Formula & Case & Method & Remark & Result \\
\hline
solid C3H12BN (SMILES [BH3-][N+](C)(C)C) & molecular crystal, space group R3m, 1 formula unit per primitive cell & PBE0-D4//rev-vdW-DF2 & the same calculation in rev-vdW-DF2 missed its lab check on differences between like compounds; melting and decomposition are ignored & log10 of the vapor pressure in Pa (0 °C) 2.1; log10 of the vapor pressure in Pa (25 °C) 3.1; log10 of the vapor pressure in Pa (50 °C) 3.9; log10 of the vapor pressure in Pa (100 °C) 5.2; sublimation temperature at a vapor pressure of 1 Torr 273 K \\
solid Al2(NHtBu)2Cl4 & molecular crystal, space group P21/c, 2 formula units per primitive cell, hypothetical packing copied from the Ga analogue & r²SCAN+rVV10//rev-vdW-DF2 & the same calculation in rev-vdW-DF2 missed its lab check on differences between like compounds; melting and decomposition are ignored; a very soft mode may overstate the entropy and pressure & log10 of the vapor pressure in Pa (25 °C) -3.7; log10 of the vapor pressure in Pa (100 °C) 0.4; log10 of the vapor pressure in Pa (150 °C) 2.3; log10 of the vapor pressure in Pa (200 °C) 3.8; sublimation temperature at a vapor pressure of 1 Torr 417 K \\
solid Al(C3H9As)Br3 (C3H9As has SMILES C[As](C)C) & molecular crystal, space group P21/m, 2 formula units per primitive cell, hypothetical packing copied from the Ga analogue & PBE0-D4//rev-vdW-DF2 & the same calculation in rev-vdW-DF2 missed its lab check on differences between like compounds; melting and decomposition are ignored; this method overstates metal-organics' vapor pressures, on average over tenfold & log10 of the vapor pressure in Pa (25 °C) -2.4; log10 of the vapor pressure in Pa (75 °C) 0.2; log10 of the vapor pressure in Pa (125 °C) 2.1; log10 of the vapor pressure in Pa (175 °C) 3.6; sublimation temperature at a vapor pressure of 1 Torr 400 K \\
solid Ga(C7H13N2)(Me)2 (C7H13N2 has SMILES CN=C(C)C=C(C)[N-]C) & molecular crystal, space group Pmmn, 2 formula units per primitive cell, hypothetical packing copied from the Al analogue & PBE0-D4//rev-vdW-DF2 & the same calculation in rev-vdW-DF2 missed its lab check on differences between like compounds; melting and decomposition are ignored; this method overstates metal-organics' vapor pressures, on average over tenfold & log10 of the vapor pressure in Pa (25 °C) 0.4; log10 of the vapor pressure in Pa (75 °C) 2.6; log10 of the vapor pressure in Pa (125 °C) 4.3; sublimation temperature at a vapor pressure of 1 Torr 335 K \\
solid Cu(C11H19O2)(C8H18Si2) (C11H19O2 has SMILES CC(C)CC(=O)C=C([O-])C(C)(C)C, C8H18Si2 has SMILES C[Si](C)(C)C#C[Si](C)(C)C) & molecular crystal, space group P21/c, 4 formula units per primitive cell & r²SCAN+rVV10//rev-vdW-DF2 & the same calculation in rev-vdW-DF2 missed its lab check on differences between like compounds; melting and decomposition are ignored; a very soft mode may overstate the entropy and pressure & log10 of the vapor pressure in Pa (25 °C) -4.2; log10 of the vapor pressure in Pa (75 °C) -0.7; log10 of the vapor pressure in Pa (125 °C) 2.0; log10 of the vapor pressure in Pa (175 °C) 4.1; sublimation temperature at a vapor pressure of 1 Torr 401 K \\
solid Ti2(C6H15NSi)2(NMe2)4 (C6H15NSi has SMILES CC(C)(C)[Si](C)(C)[N-2]) & molecular crystal, space group P21/c, 2 formula units per primitive cell & r²SCAN-D4//rev-vdW-DF2 & the same calculation in rev-vdW-DF2 missed its lab check on differences between like compounds; melting and decomposition are ignored; this method overstates metal-organics' vapor pressures, on average over tenfold & log10 of the vapor pressure in Pa (25 °C) -3.5; log10 of the vapor pressure in Pa (125 °C) 2.1; log10 of the vapor pressure in Pa (175 °C) 4.0; log10 of the vapor pressure in Pa (225 °C) 5.5; sublimation temperature at a vapor pressure of 1 Torr 398 K \\
solid Al2(OtBu)6 & molecular crystal, space group P-1, 1 formula unit per primitive cell, hypothetical packing copied from the In analogue, an ordered model of a disordered crystal & r²SCAN+rVV10//rev-vdW-DF2 & the same calculation in rev-vdW-DF2 missed its lab check on differences between like compounds; melting and decomposition are ignored & log10 of the vapor pressure in Pa (25 °C) -5.1; log10 of the vapor pressure in Pa (100 °C) -0.3; log10 of the vapor pressure in Pa (150 °C) 1.9; log10 of the vapor pressure in Pa (200 °C) 3.6; sublimation temperature at a vapor pressure of 1 Torr 430 K \\
solid Pd(C9H12F6NO2)2 (C9H12F6NO2 has SMILES COCCN=C(C)CC([O-])(C(F)(F)F)C(F)(F)F) & molecular crystal, space group P-1, 1 formula unit per primitive cell & r²SCAN-D4//rev-vdW-DF2 & the same calculation in rev-vdW-DF2 missed its lab check on differences between like compounds; melting and decomposition are ignored; this method overstates metal-organics' vapor pressures, on average over tenfold & log10 of the vapor pressure in Pa (25 °C) -6.6; log10 of the vapor pressure in Pa (175 °C) 1.9; log10 of the vapor pressure in Pa (225 °C) 3.6; log10 of the vapor pressure in Pa (275 °C) 5.0; sublimation temperature at a vapor pressure of 1 Torr 453 K \\
solid Ga2(C2H4S2)2(Me)2 (C2H4S2 has SMILES [S-]CC[S-]) & molecular crystal, space group P-1, 1 formula unit per primitive cell & PBE0-D4//rev-vdW-DF2 & the same calculation in rev-vdW-DF2 missed its lab check on differences between like compounds; melting and decomposition are ignored; this method overstates metal-organics' vapor pressures, on average over tenfold; a free molecule has an imaginary mode & log10 of the vapor pressure in Pa (25 °C) -7.1; log10 of the vapor pressure in Pa (125 °C) -1.1; log10 of the vapor pressure in Pa (175 °C) 0.9; log10 of the vapor pressure in Pa (225 °C) 2.5; sublimation temperature at a vapor pressure of 1 Torr 486 K \\
solid Ti2(C4H10Se2)Cl8 (C4H10Se2 has SMILES CC[Se][Se]CC) & molecular crystal, space group P3121, 3 formula units per primitive cell & rev-vdW-DF2 & this method missed its lab check on differences between like compounds; melting and decomposition are ignored; this method overstates metal-organics' vapor pressures, on average over tenfold; this functional's sublimation energies depend on the pseudopotentials & log10 of the vapor pressure in Pa (25 °C) -7.8; log10 of the vapor pressure in Pa (175 °C) 0.2; log10 of the vapor pressure in Pa (225 °C) 1.8; log10 of the vapor pressure in Pa (275 °C) 3.1; sublimation temperature at a vapor pressure of 1 Torr 509 K \\
solid IrF6 & molecular crystal, space group Pnma, 4 formula units per primitive cell & rev-vdW-DF2 & this method missed its lab check on differences between like compounds; melting and decomposition are ignored; this functional's sublimation energies depend on the pseudopotentials & log10 of the vapor pressure in Pa (-150 °C) -1.8; log10 of the vapor pressure in Pa (-100 °C) 2.6; log10 of the vapor pressure in Pa (-50 °C) 4.9; log10 of the vapor pressure in Pa (25 °C) 6.9; sublimation temperature at a vapor pressure of 1 Torr 166 K \\
solid Nb(C2H6Se)Cl5 (C2H6Se has SMILES C[Se]C) & molecular crystal, space group Cmc21, 2 formula units per primitive cell & rev-vdW-DF2 & this method missed its lab check on differences between like compounds; melting and decomposition are ignored; this method overstates metal-organics' vapor pressures, on average over tenfold; this functional's sublimation energies depend on the pseudopotentials & log10 of the vapor pressure in Pa (25 °C) -1.6; log10 of the vapor pressure in Pa (50 °C) -0.3; log10 of the vapor pressure in Pa (100 °C) 1.8; log10 of the vapor pressure in Pa (150 °C) 3.4; sublimation temperature at a vapor pressure of 1 Torr 383 K \\
solid In2(C2H6NO)2(Me)4 (C2H6NO has SMILES CN(C)[O-]) & molecular crystal, space group P21/c, 2 formula units per primitive cell, hypothetical packing copied from the Ga analogue & rev-vdW-DF2 & this method missed its lab check on differences between like compounds; melting and decomposition are ignored; this method overstates metal-organics' vapor pressures, on average over tenfold; the real compound may be bridged, and far less volatile; this functional's sublimation energies depend on the pseudopotentials & log10 of the vapor pressure in Pa (25 °C) -1.0; log10 of the vapor pressure in Pa (75 °C) 1.6; log10 of the vapor pressure in Pa (125 °C) 3.5; sublimation temperature at a vapor pressure of 1 Torr 360 K \\
Mo(C$_6$H$_6$)$_2$(s) & molecular crystal, space group Pa-3, 4 formula units per primitive cell, hypothetical packing copied from the Cr analogue & PBE0-D4//rev-vdW-DF2 & the same calculation in rev-vdW-DF2 missed its lab check on differences between like compounds; melting and decomposition are ignored; this method overstates metal-organics' vapor pressures, on average over tenfold; the crystal wasn't fully relaxed & log10 of the vapor pressure in Pa (25 °C) 0.1; log10 of the vapor pressure in Pa (75 °C) 2.1; log10 of the vapor pressure in Pa (125 °C) 3.6; log10 of the vapor pressure in Pa (175 °C) 4.7; sublimation temperature at a vapor pressure of 1 Torr 350 K \\
GeCl$_4$(s) & molecular crystal, space group P21/c, 4 formula units per primitive cell & r²SCAN-D4//rev-vdW-DF2 & the same calculation in rev-vdW-DF2 missed its lab check on differences between like compounds; melting and decomposition are ignored & log10 of the vapor pressure in Pa (-100 °C) 0.6; log10 of the vapor pressure in Pa (-50 °C) 3.5; log10 of the vapor pressure in Pa (0 °C) 5.2; log10 of the vapor pressure in Pa (25 °C) 5.9; sublimation temperature at a vapor pressure of 1 Torr 196 K \\
solid Zr(C5H4Me)2Cl2 & molecular crystal, space group Pnma, 4 formula units per primitive cell, hypothetical packing copied from the Hf analogue & rev-vdW-DF2 & this method missed its lab check on differences between like compounds; melting and decomposition are ignored; this method overstates metal-organics' vapor pressures, on average over tenfold; this functional's sublimation energies depend on the pseudopotentials & log10 of the vapor pressure in Pa (25 °C) -4.2; log10 of the vapor pressure in Pa (100 °C) -0.1; log10 of the vapor pressure in Pa (150 °C) 1.8; log10 of the vapor pressure in Pa (200 °C) 3.3; sublimation temperature at a vapor pressure of 1 Torr 432 K \\